PBEsol gives Cs4IrCuC4 in P-3m1 a hole mass (harmonic mean over directions) of 0.603 m_e.
PBE gives InGaSeTe in C2 a volume of 30 Å³ per atom.
WC predicts that Li3Cl2I in I4/mmm has a hole mass (harmonic mean over directions) of 0.618 m_e.
LDA gives Ag substituting for Li in LiRuGa2 in Fm-3m (1 in 8) a density of states within about 0.4 eV of the Fermi level of 0.408 states/eV per atom.
PBE gives chalcopyrite ZnSnP2 a calculated smallest direct gap of 0.706 eV. In experiments on it, the band gap is 1.45 eV (298 K).
LDA gives a neutral nitrogen-on-phosphorus antisite defect in chalcopyrite-type LiPN2 (supercell of 32 atoms) a calculated widest gap near the Fermi level of 3.560 eV and a calculated gap between filled and empty levels of 3.560 eV.
LDA predicts that a (010)-oriented AuCuSb surface in Pmm2, No. 25 (10.5 Å thick layer) has a work function of 4.8 eV.
LDA predicts that a free-standing 2D crystal of NiSe in P4/nmm, No. 129 (3 ML) has a work function of 4.8 eV.
r2SCAN gives Mo substituting for Ti in HfZrTi2N4 in P-1 (1 in 8) a substitution energy of 2.9 eV.
PBE gives B2 AlIr in Pm-3m, No. 221 a lattice constant a of 3.016 Å. Experimentally, it has a = 2.987 Å (B2, Ir-rich, nominal 49 at.% Al, powder metallurgy alloy, XRD).
PBEsol gives a (10-10)-oriented Au2CuSn3 surface in P-3m1, No. 164 (11.1 Å thick layer) a mean distance to the nearest neighbour of 2.671 Å, a distance between the film's outermost nuclei of 9.577 Å and a shortest distance between two atoms of 2.582 Å.
PBE+D3 predicts that the (11-20) surface of hexagonal Li3P in P63/mmc (10.6 Å film) has an ionization potential of 4.3 eV.
r2SCAN gives Cd substituting for Mg in a sheet of MgH2O2 (1 in 7) an ionization potential of 4.5 eV.
PBE predicts that a (001)-cut slab of SnO2 (~8 Å thick, outermost Sn replaced by V) has a mean distance to the nearest neighbour of 1.919 Å, a height between the outermost atoms of 6.261 Å and a distance from a replaced site to the nearest atom of the rest of the film of 1.810 Å.
MACE-MPA-0 (machine-learned potential) gives TaNb2AlCN3 in Pmm2 a highest zone-centre vibration of the computed cell of 549.1 cm⁻¹.
PBEsol gives a (11-20)-cut slab of NaYF4 (slab thickness ca. 8 Å, Miller indices {110} in the underlying cubic lattice, Tl substitution at the outermost Y positions) an electron affinity of 4.2 eV.
LDA predicts that a free-standing 2D crystal of YSbI6 in R3, No. 146 (2 ML) has a calculated smallest direct gap of 2.601 eV.
MACE-MPA-0 (machine-learned potential) gives the (100) surface of VPtNi in Imm2 (5.3 Å film) a surface energy of 2.2 J/m².
PBE gives a (100)-oriented La2Cu2Cd surface in Cmmm, No. 65 (8.7 Å thick layer) a work function of 3.2 eV.
PBE gives SiGeN2O in P2_1, No. 4 an energy of mixing from Si2N2O and Ge2N2O in the Cmc21 structure of 3.386 meV/atom.
HSE06@PBE gives a (100)-oriented GaAl2As3 surface in Imm2, No. 44 (4.1 Å thick layer) a calculated smallest direct gap of 2.665 eV.
PBE gives LuZrPtAu3 in Cm, No. 8 an energy of formation of -0.9 eV per atom.
PBE predicts that a (010)-oriented FeB-type TiSi surface (9.1 Å thick layer) has a work function of 3.9 eV.
r2SCAN gives a neutral niobium-on-tantalum antisite defect in TaNbP2 in Imm2, No. 44 (supercell of 32 atoms) a mean outward shift of the defect site's first shell of neighbours of 0.004 Å and a largest shift of a host atom of 0.004 Å.
r²SCAN+D3(BJ) gives a free-standing 2D crystal of 4H-SnS2 (1 monolayer) an ionization potential of 7.1 eV. In the lab, SnS2 (P-3m1) shows an ionisation energy of 6.44 eV (single crystal, 300 K, slight surface contamination, possible band bending, XPS).
PBE predicts that a (10-10)-oriented Hf2NbN3 surface in P-3m1, No. 164 (11.0 Å thick layer) has a work function of 4.1 eV.
LDA gives a free-standing 2D crystal of NbSSe in P6_3mc, No. 186 (2 ML) (remark: doubtful) a work function of 6.0 eV.
PET-OMAD-S (machine-learned potential) gives an arsenic-on-germanium substitution (next to 2 Ge and 2 Si) in SiGe in I-4m2, No. 119 (-0.8% biaxial strain in the (001) plane, 1/15 doping) a substitution energy of 0.4 eV.
SevenNet-l3i5 (machine-learned potential) gives a (11-20)-oriented BaSrNF surface in R3m, No. 160 (5.8 Å thick layer) a surface energy of 0.7 J/m².
r²SCAN+rVV10 predicts that a sheet of MnBi2Te4 in R-3m (2 layers) has a largest spin moment on one atom of 4.342 μB.
r2SCAN predicts that a (110)-oriented Fe2CoNi2 surface in I4/mmm, No. 139 (7.0 Å thick layer) has a density of states within about 0.2 eV of the Fermi level of 0.952 states/eV per atom, a spin polarisation near the Fermi level of -68.00 % and a largest spin moment on one atom of 3.122 μB.
PBE+D3(BJ) predicts that a free-standing 2D crystal of hexagonal GaTe in P6_3/mmc, No. 194 (2 ML) has a cleavage energy of 0.3 J/m².